First-principles data

[PBEsol+D3(BJ)] LiCuCl2 (space group P4/mmm): E_form = -1.14 eV/atom